amorphous InGaZnO₄, In atom (neighbours O at 2.10, 2.11, 2.12, 2.15 and 2.21 Å; nearest metal Ga at 3.00 Å; 2.42 Å from the defect) at an O vacancy (charge +1; the missing O was bonded to 2 In and 2 Zn; nearest metals In at 2.1 Å, Zn at 2.4 Å, In at 2.4 Å, Zn at 2.8 Å and Zn at 3.8 Å) / LAK on r²SCAN geometries (remark: a learned potential made the glass; it may ionize in a larger cell; this form is never the stable one in HSE06) / net s spin on the atom (in its PAW sphere) 0.005 electrons / net p spin on the atom (in its PAW sphere) 0.001 electrons / net d spin on the atom (in its PAW sphere) 0.002 electrons
dried amorphous SiO2, with strained, exposed Si and 1.4 free OH per nm², surface O atom (bonded to 2 Si, and to Al of the adsorbate; 0.6 Å below the adsorbate-free surface's top heavy atom) beside intact adsorbed AlMe2Cl, coverage 0.69 per nm² / r²SCAN+rVV10 (remark: one small patch, and a learned potential made the glass; the surface is metastable, as it has a lower form; at best metastable, as a reacted form is lower) / shortest bond length O-Si 1.64 Å / longest bond length O-Si 2.05 Å / bond length O-Al (to the adsorbate) 1.82 Å
surface reaction acac(ads) → CH₃C(O)CHC(CH₂)O(ads) + H(ads) on Ru(0001), acac: acetylacetonate / optB88-vdW//rev-vdW-DF2 (remark: not checked against measurements) / reaction energy (each species adsorbed separately) -0.45 eV
amorphous HfO₂ with 6.7 OH per 100 Å² of surface, pyrrole adsorbed, 1.19 nm² periodic slab model / ωB97M-V//r²SCAN+rVV10 (remark: not checked against measurements; one patch of a glass that a learned potential made) / molecular adsorption energy (negative if bound) -0.97 eV